{"formula": "SiTi", "sg": "No. 62", "case": "N randomly substituted for Si, 6.2 per 100 lattice sites, or 12% of the Si sites", "xc": "DFT-PBEsol", "remark": "many defects may have changed form on relaxing", "root-mean-square displacement of the atoms from their lattice sites [Å]": 0.28, "largest principal strain against the perfect crystal at equal volume (in any cell, uncertain by up to 2 points) [%]": 2.5}